When gaseous POCl3 (name: phosphoryl chloride) is calculated with binary-encounter-Bethe (BEB) theory on G0W0 levels//ωB97X-D3(BJ) (remark: not checked against measurements), the total electron-impact ionization cross section at 200 eV is 10.5 Å², the total electron-impact ionization cross section at 500 eV is 6.14 Å² and the total electron-impact ionization cross section at 1000 eV is 3.71 Å². We ran binary-encounter-Bethe (BEB) theory on G0W0 levels//ωB97X-D3(BJ) on gaseous WF5(OtBu) (name: (tert-butoxo)pentafluorotungsten) (remark: not checked against measurements) and found that its total electron-impact ionization cross section at 200 eV is 18.9 Å², its total electron-impact ionization cross section at 500 eV is 12.0 Å² and its total electron-impact ionization cross section at 1000 eV is 7.48 Å².